Computed values

[AM05] ZrWCoSi2 (space group I-4m2), neutral Co vacancy, 25-atom cell: density of states within about 0.4 eV of the Fermi level = 0.915 states/eV per atom, spin polarisation near the Fermi level = -13.47 %, net spin moment of the cell = 5.516 μB, largest spin moment on one atom = 0.936 μB
[AM05] hexagonal Hf3InN2 (space group P63/mmc), bismuth at the indium position, 1 in 6: density of states within about 0.4 eV of the Fermi level = 0.348 states/eV per atom
[BEEF-vdW] monoclinic RuCuZn2 (space group C2/m), neutral missing ruthenium atom, 36-atom cell: density of states within about 0.4 eV of the Fermi level = 0.498 states/eV per atom
[HSE06] rhombohedral Bi (space group R-3m), Ta substituting for Bi, 1 in 32 (remark: doubtful): density of states within about 0.4 eV of the Fermi level = 0.333 states/eV per atom
[LDA] monoclinic MgSc2CSn (space group P2/m), cadmium at the magnesium position, 1 in 6: density of states within about 0.4 eV of the Fermi level = 0.240 states/eV per atom
[optB88-vdW] trigonal HfPd2Te6 (space group P-3m1), selenium at the tellurium position (site 2 of 3), 1 in 24: density of states within about 0.4 eV of the Fermi level = 0.467 states/eV per atom
[HSE06] rhombohedral Y8SiTe3Se3 (space group R-3m): density of states within about 0.4 eV of the Fermi level = 0.363 states/eV per atom
[PBEsol] tetragonal YRh4Si2 (space group P42/mnm), indium at the silicon position, 1 in 8: density of states within about 0.4 eV of the Fermi level = 0.662 states/eV per atom
[LDA] tetragonal Zr2AgIn (space group I4/mmm), lead at the indium position, 1 in 8: density of states within about 0.4 eV of the Fermi level = 0.957 states/eV per atom
[r²SCAN+D3(BJ)] trigonal TaNbMo2C2 (space group P3m1), scandium at the tantalum position, 1 in 4: density of states within about 0.4 eV of the Fermi level = 0.373 states/eV per atom
[HSE06] trigonal W2AgCuAl8 (space group P312), neutral missing tungsten atom (next to 3 Ag and 9 Al), 36-atom cell: density of states within about 0.4 eV of the Fermi level = 0.337 states/eV per atom
[rVV10] trigonal HfZr4Se7Te3 (space group P3m1), bismuth at the zirconium position (site 1 of 4), 8.33% Bi (remark: doubtful: the average over energy may be far from the value at the Fermi level itself, and can even change the other way): density of states within about 0.4 eV of the Fermi level = 0.257 states/eV per atom